Computed values

LuRb3F6 (C2/m), F-site Br (BrF) (3-fold site), sublattice concentration 1/18 by HSE06 → calculated widest gap near the Fermi level 6.469 eV, calculated gap between filled and empty levels 6.469 eV